When a complex of H at an interstitial site and Ta on the Hf site in baddeleyite-type HfO2 (charge +1, spin 1/2, about C1 symmetry, nucleus: O with 1 Ta at 2.09 Å and 3 Hf at 2.15 to 2.26 Å, 2.09 Å from the atom with the most spin) is calculated with r2SCAN on HSE06 geometries (remark: this charge is never the stable one; in a test radical the isotropic part was over 25% off the all-electron value), the ¹⁷O Fermi contact term is -5.52 MHz and the ¹⁷O anisotropic hfi parameter (A∥ − a)/2 is -7.20 MHz. When Ta at an interstitial site in α-Al2O3 (space group R-3c, #167) (charge -1, spin 1, about C1 symmetry, nucleus: O with 4 Al at 1.83 to 1.98 Å, 3.28 Å from the atom with the most spin) is calculated with HSE06 hybrid DFT (remark: this charge is never the stable one; the ground state is unsure), the ¹⁷O Fermi contact term is -9.68 MHz, the ¹⁷O anisotropic hfi parameter (A∥ − a)/2 is -1.50 MHz, the ¹⁷O quadrupolar coupling constant CQ is 2.16 MHz, the nuclear quadrupole coupling asymmetry η is 0.29, the atomic spin population (Voronoi partitioning) is 0.025 electrons and the s contribution to the site's PAW-sphere spin magnetisation is 0.002 electrons. We ran DD-PBE0 on HSE06 geometries on Li on Zn's site next to N on O's site in wurtzite ZnO (space group P63mc) (charge -1, spin 1/2, about C3v symmetry, nucleus: O with 4 Zn at 1.96 to 2.02 Å, 3.07 Å from the atom with the most spin, mean of 3 alike) and found that its ¹⁷O Fermi contact term is -11.9 MHz, its ¹⁷O anisotropic hfi parameter (A∥ − a)/2 is -4.07 MHz, its ¹⁷O quadrupolar coupling constant CQ is 0.42 MHz and its atomic spin population (Voronoi partitioning) is 0.021 electrons. We ran DD-PBE0 on HSE06 geometries on a complex of Ge on the Zr site and F on the O site in baddeleyite (O2Zr) (charge 0, spin 1/2, on the O site with 3 Zr at a mean 2.09 Å, about C1 symmetry, nucleus: O with 3 Zr at 2.11 to 2.19 Å, 2.43 Å from the atom with the most spin) (remark: this charge is never the stable one) and found that its ¹⁷O Fermi contact term is -32.1 MHz, its ¹⁷O anisotropic hfi parameter (A∥ − a)/2 is -7.69 MHz, its ¹⁷O quadrupolar coupling constant CQ is -0.37 MHz and its atomic spin population (Voronoi partitioning) is 0.057 electrons. When Au on the Ga site in monoclinic Ga2O3 (charge -1, spin 1/2, on the Ga site with 6 O at a mean 2.00 Å, about C1 symmetry, nucleus: O with 3 Ga at 1.85 to 2.05 Å and 1 Au at 2.25 Å, 2.25 Å from the atom with the most spin) is calculated with DD-PBE0 on HSE06 geometries, the ¹⁷O Fermi contact term is -62.6 MHz, the ¹⁷O anisotropic hfi parameter (A∥ − a)/2 is -15.3 MHz, the ¹⁷O quadrupolar coupling constant CQ is -2.57 MHz and the atomic spin population (Voronoi partitioning) is 0.090 electrons. We ran DD-PBE0 on HSE06 geometries on a complex of Si on the Hf site and Ga on the Hf site in HfO4Zr (space group Pc, #7) (polar orthorhombic phase, Hf and Zr in alternate (001) planes, charge 0, spin 1/2, about C1 symmetry, nucleus: O with 1 Si at 1.74 Å and 1 Zr at 2.39 Å, with the most spin) (remark: a lower, rearranged state exists) and found that its ¹⁷O Fermi contact term is -44.3 MHz, its ¹⁷O anisotropic hfi parameter (A∥ − a)/2 is -110 MHz, its ¹⁷O quadrupolar coupling constant CQ is -10.7 MHz and its atomic spin population (Voronoi partitioning) is 0.696 electrons. When Ge on Si's site next to Mg on Si's site in alpha-quartz SiO2 (space group P3221) (charge -1, spin 1/2, about C1 symmetry, nucleus: O with 1 Si at 1.61 Å and 1 Ge at 1.74 Å, 2.86 Å from the atom with the most spin) is calculated with HSE06 hybrid DFT (remark: HSE06, which gave the structure, may spread the hole too far), the ¹⁷O Fermi contact term is -0.07 MHz, the ¹⁷O anisotropic hfi parameter (A∥ − a)/2 is -4.38 MHz, the ¹⁷O quadrupolar coupling constant CQ is -6.72 MHz, the nuclear quadrupole coupling asymmetry η is 0.36, the atomic spin population (Voronoi partitioning) is 0.022 electrons and the spin-up minus spin-down p occupation in the atom's PAW sphere is 0.020 electrons. We ran PBEsol on HSE06 geometries on F on O's site next to Ge on Y's site in cubic Y2O3 (space group Ia-3) (charge -1, spin 1/2, on the Y site with 6 O at a mean 2.28 Å, about C1 symmetry, nucleus: O with 1 Ge at 1.92 Å and 3 Y at 2.26 to 2.42 Å, 1.92 Å from the atom with the most spin) and found that its ¹⁷O Fermi contact term is -1.24 MHz, its ¹⁷O anisotropic hfi parameter (A∥ − a)/2 is -6.74 MHz, its ¹⁷O quadrupolar coupling constant CQ is -2.93 MHz and its atomic spin population (Voronoi partitioning) is 0.051 electrons. When Ir on the Ge site in argutite (GeO2) (charge +1, spin 1, about D2h symmetry, nucleus: O with 3 Ge at 1.88 to 1.92 Å, 3.46 Å from the atom with the most spin, mean of 4 alike) is calculated with DD-PBE0 on HSE06 geometries, the ¹⁷O Fermi contact term is -1.85 MHz, the ¹⁷O anisotropic hfi parameter (A∥ − a)/2 is -0.47 MHz, the ¹⁷O quadrupolar coupling constant CQ is 8.06 MHz and the atomic spin population (Voronoi partitioning) is 0.004 electrons. We ran HSE06 hybrid DFT on a complex of Mg on the Ti site and Mg on the Ti site in rutile O2Ti (space group P4_2/mnm, #136) (charge -1, spin 1/2, about C1 symmetry, nucleus: O with 1 O at 1.32 Å, 2 Mg at 2.03 to 2.25 Å and 1 Ti at 2.56 Å, 1.32 Å from the atom with the most spin) (remark: this charge is never the stable one) and found that its ¹⁷O Fermi contact term is -39.4 MHz, its ¹⁷O anisotropic hfi parameter (A∥ − a)/2 is -79.7 MHz, its atomic spin population (Voronoi partitioning) is 0.448 electrons, its s contribution to the site's PAW-sphere spin magnetisation is 0.008 electrons and its spin-up minus spin-down p occupation in the atom's PAW sphere is 0.372 electrons. When a complex of Zr on the La site and Si on the La site in A-La2O3 (charge +1, spin 1/2, about Cs symmetry, nucleus: O with 1 Si at 1.65 Å, 1 Zr at 2.45 Å and 2 La at 2.62 Å, 2.45 Å from the atom with the most spin) is calculated with DD-PBE0 on HSE06 geometries (remark: this charge is never the stable one), the ¹⁷O Fermi contact term is -17.1 MHz, the ¹⁷O anisotropic hfi parameter (A∥ − a)/2 is -1.10 MHz, the ¹⁷O quadrupolar coupling constant CQ is -3.01 MHz and the atomic spin population (Voronoi partitioning) is 0.043 electrons. We ran DD-PBE0 on HSE06 geometries on a complex of Zn on the Sn site and Ta on the Sn site in cassiterite (O2Sn) (charge +1, spin 1, about C1 symmetry, nucleus: O with 2 Sn at 2.15 to 2.16 Å and 1 Zn at 2.31 Å, with the most spin) and found that its ¹⁷O Fermi contact term is -25.0 MHz, its ¹⁷O anisotropic hfi parameter (A∥ − a)/2 is -67.2 MHz, its ¹⁷O quadrupolar coupling constant CQ is -14.2 MHz and its atomic spin population (Voronoi partitioning) is 0.930 electrons. We ran HSE06 hybrid DFT on a complex of Zn on the In site and Ti on the In site in bixbyite In2O3 (charge +1, spin 1/2, on the In site with 6 O at a mean 2.19 Å and the In site with 6 O at a mean 2.19 Å, about C1 symmetry, nucleus: O with 4 In at 2.15 to 2.29 Å, 2.66 Å from the atom with the most spin) (remark: a lower, rearranged state exists) and found that its ¹⁷O Fermi contact term is -12.8 MHz, its ¹⁷O anisotropic hfi parameter (A∥ − a)/2 is -15.6 MHz, its ¹⁷O quadrupolar coupling constant CQ is -1.26 MHz, its nuclear quadrupole coupling asymmetry η is 0.39, its atomic spin population (Voronoi partitioning) is 0.087 electrons and its s contribution to the site's PAW-sphere spin magnetisation is 0.002 electrons. When a complex of Y on the Zr site and La on the Zr site in O4SiZr (space group I4_1/amd, #141) (charge 0, spin 1, about C1 symmetry, nucleus: O with 1 Si at 1.62 Å, 1 Zr at 2.17 Å and 1 Y at 2.62 Å, 6.99 Å from the atom with the most spin) is calculated with PBEsol on HSE06 geometries (remark: the defect's images may have set the spin's place), the ¹⁷O Fermi contact term is -6.91 MHz, the ¹⁷O anisotropic hfi parameter (A∥ − a)/2 is -25.6 MHz, the ¹⁷O quadrupolar coupling constant CQ is -4.87 MHz and the atomic spin population (Voronoi partitioning) is 0.327 electrons.